First-principles data

Within HSE06, Cu in an interstitial position (Cu_i) in tetragonal GaAlSb2 (space group No. 115) (an ordered alloy, with the pure elements as reservoirs) (remark: a lower state may be missing; not checked against measurements) is found to have a ΔH_f (E_F = E_VBM + E_g/2) of 1.13 eV, a stable charge state q at midgap E_F of 1 e and a ΔE_f(q = +1) with the Fermi energy at the VBM of 0.58 eV.